At the r2SCAN level, YAg3Ga in Pmmn, No. 59 shows an E_form of -0.24 eV per atom.
According to r2SCAN, Sc4AsP2Se in P2/m, No. 10 has an interband ε2 at 3 eV of 11 and an interband ε2 at 5 eV of 9.6.